[PET-OMAD-S (machine-learned potential)] BeCd2S2Se (P3m1): energy of formation = -0.6 eV/atom
[LAK] Hf3ZrS8 (P-4m2) (remark: doubtful: it includes the strain energy of another functional's geometry): energy of formation = -1.5 eV/atom
[DFT-PBE] HgZnGa4S8 (C2): energy of formation = -0.6 eV/atom
[DFT-PBEsol] β-Fe2PO5 (I41/amd): energy of formation = -1.7 eV/atom
[DFT-PBE] Y4AlGaN6 (Cm): energy of formation = -1.2 eV/atom
[DFT-PBE] Pb2HfTiO6 (P4/mmm) (remark: doubtful: it includes the strain energy of another functional's geometry): energy of formation = -2.4 eV/atom
[DFT-r2SCAN] Sr2SnTiO6 (P4/mmm), initial symmetry P4mm (remark: doubtful: it includes the strain energy of another functional's geometry): energy of formation = -3.0 eV/atom
[PET-MAD-S 1.6 (machine-learned potential)] Lu6AuIn (Pm-3): energy of formation = -0.3 eV/atom
[DFT-PBE] CuZnTlSb2 (Pmmm): energy of formation = 0.2 eV/atom
[DFT-PBEsol] Mn2Sb (P4/nmm), ferromagnetically ordered: energy of formation = 0.1 eV/atom; vs expt.: Mn2Sb (P4/nmm): formation enthalpy -7.8 kcal/mol, or -0.113 eV/atom (298 K)
[DFT-PBEsol] Zn3HgTe4 (Amm2), Imm2 order: energy of formation = -0.3 eV/atom
[DFT-PBE] Ba2TiTaO6 (P4/mmm): energy of formation = -3.1 eV/atom